| Compound | Space group | Method | Result |
|---|---|---|---|
| Ti4Nb4W4Tl3 | I4/mmm | r²SCAN | calculated density 11.49 g/cm3; cohesive energy E_c 5.49 eV atom⁻¹; density of states at the Fermi level 0.738 per eV per atom |
| Nb2Ni3Si | P4332 | r²SCAN | calculated density 8.36 g/cm3; energy above the convex hull of competing phases 15 meV per atom; cohesive energy E_c 5.74 eV atom⁻¹; density of states at the Fermi level 0.63 per eV per atom |
| Mo13C10 | Imm2 | PBEsol | calculated density 9.08 g/cm3; energy above the convex hull of competing phases 110 meV per atom; density of states at the Fermi level 0.27 per eV per atom |
| ordered Rb0.75K0.25VF6 | R-3 | r²SCAN | calculated density 3.34 g/cm3; energy above the convex hull of competing phases 1 meV per atom; cohesive energy E_c 4.42 eV atom⁻¹ |
| Y3Ge5Br | Pmmn | r2SCAN+rVV10 | calculated density 5.99 g/cm3; energy above the convex hull of competing phases 40 meV per atom; cohesive energy E_c 4.78 eV atom⁻¹; density of states at the Fermi level 0.27 per eV per atom |
| Mo4SiSe8 | F-43m | r2SCAN+rVV10 | calculated density 6.61 g/cm3; energy above the convex hull of competing phases 68 meV per atom; cohesive energy E_c 4.51 eV atom⁻¹ |
| Tl2Pt2O7 | Fd-3m | r²SCAN | calculated density 11.43 g/cm3; energy above the convex hull of competing phases -155 meV per atom; cohesive energy E_c 4.04 eV atom⁻¹ |
| Li3Ca3Nd3Mg17Zn3 | R3m | r²SCAN | calculated density 2.81 g/cm3; energy above the convex hull of competing phases 47 meV per atom; density of states at the Fermi level 0.54 per eV per atom |